| Crystal | Symmetry | System | Method | Remark | Result |
|---|---|---|---|---|---|
| H5 K2 Sc1 | P4/mmm | on the lattice of K2AlH5 | DFT (r2SCAN) | - | average distance from each atom to its closest neighbor 2.110 Å; avg. NN distance at the Sc site (6 neighbors) 1.898 Å |
| Se2 Sn7 Te5 | C2/m | +3% shear strain between [100] and [010] | DFT (r2SCAN) | - | average distance from each atom to its closest neighbor 3.043 Å; shortest bond length from Se to its first coordination sphere 2.971 Å; largest Se–ligand distance in the first coordination shell 3.213 Å |
| Ga2 In1 N6 Sc2 Y1 | Cm | on the lattice of YInSc2Al2N6 | DFT (r2SCAN) | - | average distance from each atom to its closest neighbor 2.150 Å; avg. NN distance at the Ga site (6 neighbors) 2.173 Å |
| Mg2 Pd1 Pt1 Si4 Sr2 | C222 | +2.25% biaxial strain in the (100) plane, other dimensions held | DFT (r2SCAN) | - | average distance from each atom to its closest neighbor 2.681 Å; shortest bond length from Mg to its first coordination sphere 2.636 Å; largest Mg–ligand distance in the first coordination shell 2.659 Å |
| Ba1 Lu2 O4 | Fd-3m | on the lattice of BaY2O4 | DFT (r2SCAN) | - | average distance from each atom to its closest neighbor 2.326 Å; avg. NN distance at the Lu site (6 neighbors) 2.291 Å |
| Ga4NP2Sb | P3m1 | +2% uniaxial strain along [1-100], other dimensions held | DFT (r2SCAN) | - | average distance from each atom to its closest neighbor 2.248 Å; shortest bond length from N to its first coordination sphere 1.949 Å; largest N–ligand distance in the first coordination shell 1.949 Å |
| MgZn2S2Te | Imm2 | -2.4% uniaxial strain along [100], other dimensions held | DFT (r2SCAN) | - | average distance from each atom to its closest neighbor 2.408 Å; shortest bond length from S to its first coordination sphere 2.355 Å; largest S–ligand distance in the first coordination shell 2.440 Å |
| Al4 In1 Sb5 | I-4 | on the lattice of GaAl4Sb5 | DFT (r2SCAN) | - | average distance from each atom to its closest neighbor 2.656 Å; avg. NN distance at the In site (4 neighbors) 2.791 Å |
| LuTiNO2 | I212121 | on the lattice of LaTiNO2 | hybrid DFT (HSE06) | - | average distance from each atom to its closest neighbor 2.078 Å; avg. NN distance at the Lu site (5 neighbors) 2.333 Å |
| Se3 Ti2 | R-3c | +1% biaxial strain in the (0001) plane, other dimensions held | DFT (r2SCAN) | - | average distance from each atom to its closest neighbor 2.552 Å; shortest bond length from Ti to its first coordination sphere 2.552 Å; largest Ti–ligand distance in the first coordination shell 2.782 Å |
| Al1 Cd1 Sb1 Se1 | R3m | on the lattice of CdAlSbS | DFT (r2SCAN) | - | average distance from each atom to its closest neighbor 2.509 Å; mean first-shell distance ⟨R⟩ for the Se site 2.391 Å |
| Al4 In1 P5 | Imm2 | +2.25% shear strain between [100] and [001] | DFT (r2SCAN) | - | average distance from each atom to its closest neighbor 2.382 Å; shortest bond length from Al to its first coordination sphere 2.362 Å; largest Al–ligand distance in the first coordination shell 2.403 Å |
| MgTlAs | P4/nmm | on the lattice of MgTlSb | DFT (r2SCAN) | - | average distance from each atom to its closest neighbor 3.006 Å; avg. NN distance at the As site (9 neighbors) 3.266 Å |
| Al1 O6 Sr2 V1 | Fm-3m | on the lattice of Sr2AlTaO6 | hybrid DFT (HSE06) | - | average distance from each atom to its closest neighbor 2.085 Å; avg. NN distance at the V site (6 neighbors) 1.909 Å |
| Ga1 N3 Sc2 | Pmmm | on the lattice of Sc2InN3 | hybrid DFT (HSE06) | - | average distance from each atom to its closest neighbor 2.249 Å; avg. NN distance at the Ga site (6 neighbors) 2.260 Å |
| normal spinel MgAl2O4 | - | -4.5% uniaxial strain along [111], other dimensions held | DFT (r2SCAN) | - | average distance from each atom to its closest neighbor 1.883 Å; shortest bond length from Mg to its first coordination sphere 1.880 Å; largest Mg–ligand distance in the first coordination shell 1.911 Å |
| NbTi | Cmmm | on the lattice of NbAl | DFT (r2SCAN) | - | average distance from each atom to its closest neighbor 2.819 Å; avg. NN distance at the Ti site (12 neighbors) 2.879 Å |
| As1 Bi3 Nb3 Ta1 | Pmm2 | +2.4% uniaxial strain along [010], other dimensions held | DFT (r2SCAN) | - | average distance from each atom to its closest neighbor 2.803 Å; shortest bond length from Ta to its first coordination sphere 2.865 Å; largest Ta–ligand distance in the first coordination shell 2.874 Å |
| BaMn2Sb2O | P4/mmm | on the lattice of BaMn2As2O | DFT-PBEsol | - | average distance from each atom to its closest neighbor 2.427 Å; avg. NN distance at the Sb site (4 neighbors) 2.625 Å |
| KBaRu2O6 | Pmmm | on the lattice of KBaTi2O6 | DFT-PBEsol | doubtful | average distance from each atom to its closest neighbor 2.125 Å |
| Ag2 Na4 O1 Rb2 S3 | Pm | - | DFT (r2SCAN) | doubtful: two programs disagree under PBEsol | average distance from each atom to its closest neighbor 2.473 Å; unit-cell edge length a 6.548 Å; unit cell dimension b 4.649 Å; c-axis length 10.42 Å; mean interatomic distance between oxygen and its 4 nearest neighbouring atoms 2.260 Å |
| C1 Ge1 | R-3m | +3% biaxial strain in the (10-10) plane, other dimensions held | DFT (r2SCAN) | - | average distance from each atom to its closest neighbor 1.803 Å; shortest bond length from Ge to its first coordination sphere 2.013 Å; largest Ge–ligand distance in the first coordination shell 2.041 Å |
| Mg1 Pd2 Y1 | Fm-3m | on the lattice of MgYAu2 | DFT (r2SCAN) | - | average distance from each atom to its closest neighbor 2.984 Å; avg. NN distance at the Pd site (8 neighbors) 2.984 Å |
| B2 Rh3 Sc1 | P6/mmm | +4.5% shear strain between [0001] and [1-100] | DFT (r2SCAN) | - | average distance from each atom to its closest neighbor 2.279 Å; shortest bond length from Rh to its first coordination sphere 2.121 Å; largest Rh–ligand distance in the first coordination shell 2.220 Å |
| Cu1 H6 Ir1 K2 | P-3m1 | +1% biaxial strain in the (0001) plane, other dimensions held | hybrid DFT (HSE06) | - | average distance from each atom to its closest neighbor 1.957 Å; shortest bond length from Ir to its first coordination sphere 1.682 Å; largest Ir–ligand distance in the first coordination shell 1.682 Å |
| Br1 O6 Pt1 Rb1 | P312 | on the lattice of RbPtO6I | DFT (r2SCAN) | - | average distance from each atom to its closest neighbor 2.000 Å; avg. NN distance at the Br site (6 neighbors) 1.869 Å |
| Cd3 S1 Sn1 Te3 | Pm | on the lattice of SnGe3STe3 | DFT-PBEsol | - | average distance from each atom to its closest neighbor 2.801 Å; mean first-shell distance ⟨R⟩ for the Cd site 2.888 Å |
| Al1 Ge1 In3 O8 | Cm | on the lattice of AlGa3GeO8 | DFT (r2SCAN) | - | average distance from each atom to its closest neighbor 1.889 Å; mean first-shell distance ⟨R⟩ for the In site 2.051 Å |
| Ag4 Ni1 Pd1 | Pmmm | on the lattice of PtPdAg4 | DFT (r2SCAN) | - | average distance from each atom to its closest neighbor 2.779 Å; avg. NN distance at the Ni site (12 neighbors) 2.825 Å |
| Al3 In1 Sb4 | R3m | on the lattice of GaAl3Sb4 | DFT (r2SCAN) | - | average distance from each atom to its closest neighbor 2.645 Å; avg. NN distance at the In site (4 neighbors) 2.744 Å |
| O3 Sc2 | C2/m | on the lattice of Ga2O3 | DFT (r2SCAN) | doubtful: a control may not isolate what it is meant to, or may not be quite as described | average distance from each atom to its closest neighbor 1.984 Å; mean first-shell distance ⟨R⟩ for the Sc site 2.049 Å |
| Cr1 Nb5 | Cmmm | -3.6% biaxial strain in the (010) plane, other dimensions held | DFT (r2SCAN) | - | average distance from each atom to its closest neighbor 2.661 Å; shortest bond length from Cr to its first coordination sphere 2.616 Å; largest Cr–ligand distance in the first coordination shell 2.755 Å |